First-principles data

| crystal | case | method | P–H distance (bond broken in the reaction) [angstrom] | Mayer bond index of the P-H bond that the reaction cleaves | Rh–P separation for the bond created by the reaction [angstrom] | Rh-P MBO (bond formed on reaction) | Rh–H separation for the bond created by the reaction [angstrom] | Rh-H MBO (bond formed on reaction) |
|---|---|---|---|---|---|---|---|---|
| reactant complex of the gas-phase oxidative addition Rh(C2H4)2(acac) + PH3 → RhH(C2H4)2(acac)(PH2) | singlet; acac: acetylacetonate | ωB97X-D3(BJ) | 1.41 | 0.94 | 2.18 | 0.95 | 3.08 | 0.02 |